Relaxed structures from a DFT study of these cases:
- perovskite CaTiO3 with 1 Ca for Ti and 1 O vacancy in 8 formula units; lowest arrangement found, stress-free
- rock-salt CaO; stress-free

They can include metastable forms, forms that only their symmetry keeps from distorting, and reference structures, such as a clean host or a free molecule. Many lattices were held, and may come from another functional. Learned potentials proposed many of the starting structures, and made any amorphous part.

A crystal, started in the perovskite structure (9 Ca, 23 O and 7 Ti atoms), relaxed in PBEsol with the lattice free:
39
Lattice="7.6945 0.0078 0.0261 0.0078 7.6703 -0.1233 0.0258 -0.1225 7.722" pbc="T T T"
O 5.509 2.337 -0.005
O 6.134 5.447 0.036
O 1.454 5.55 0.084
Ca 0.04 3.738 0.195
Ca 7.597 7.399 0.228
O 2.185 0.09 1.514
O 7.686 1.736 1.599
O 5.534 0.03 1.672
O 3.847 5.388 1.663
Ti 5.776 5.747 1.834
Ti 1.915 1.877 1.929
Ti 1.94 5.71 1.889
Ti 5.81 1.963 1.982
O 3.854 2.123 2.198
O 7.625 6.08 2.184
O 1.637 3.844 2.26
O 6.05 3.844 2.282
Ca 3.866 0.166 3.616
Ca 3.97 4.011 3.582
O 2.185 6.342 3.628
O 5.347 6.073 3.83
O 1.644 1.545 3.864
O 6.034 1.634 3.867
Ca 7.618 7.52 3.861
Ca 7.665 3.749 3.966
O 2.507 3.782 5.334
O 7.589 5.644 5.301
O 5.461 3.82 5.459
O 3.791 1.343 5.612
Ti 2.093 2.13 5.701
Ti 5.745 5.709 5.658
Ca 2.021 5.845 5.73
Ti 5.926 1.858 5.85
O 0.079 2.302 5.917
O 6.212 0.065 6.186
O 4.071 6.088 6.38
Ca 3.971 3.977 7.481
O 2.201 2.167 7.628
Ca 4.012 0.299 7.722

A crystal, started in the perovskite structure (9 Ca, 23 O and 7 Ti atoms), relaxed in PBEsol with the lattice free:
39
Lattice="7.727 -0.012 0.0176 -0.0119 7.6896 -0.1003 0.0178 -0.1005 7.6658" pbc="T T T"
Ca 3.981 0.452 0.023
O 5.502 2.371 0.028
O 6.217 5.496 0.002
O 1.643 5.254 0.076
Ca 0.009 3.729 0.232
Ca 7.558 7.469 0.211
O 2.143 7.664 1.349
O 3.929 5.364 1.577
O 5.581 0.005 1.655
O 7.675 1.663 1.666
Ti 5.713 5.774 1.8
Ti 1.9 5.867 1.829
Ti 1.883 1.937 1.97
Ti 5.796 2.012 1.978
O 0.013 6.06 2.139
O 3.822 2.063 2.181
O 1.627 3.716 2.298
O 6.083 3.848 2.269
Ca 3.89 4.106 3.561
O 2.45 6.056 3.595
Ca 3.885 0.164 3.669
O 5.43 6.108 3.781
Ca 7.459 7.6 3.785
O 1.664 1.344 3.896
O 5.936 1.647 3.857
Ca 7.667 3.939 3.953
O 2.4 3.776 5.285
O 7.612 5.827 5.289
O 5.445 3.897 5.427
O 3.785 1.437 5.619
Ti 2.022 2.116 5.653
Ti 5.746 5.758 5.685
Ca 1.996 5.898 5.71
Ti 5.886 1.918 5.804
O 0.012 2.385 5.84
O 6.168 0.134 6.155
O 4.062 6.176 6.306
Ca 3.837 3.988 7.394
O 2.097 2.078 7.595
